Formula	Space group	Method	Result
BaMn<sub>2</sub>OTe<sub>2</sub>	No. 44	r2SCAN	largest site-resolved magnetic moment 3.70 μ_B; μ<sub>0M</sub> 0.00 T; FM stabilisation energy against the most favourable competing order -119 meV per magnetic atom
YBiTe	P3m1	r2SCAN+rVV10	volume 33.9 Å³/atom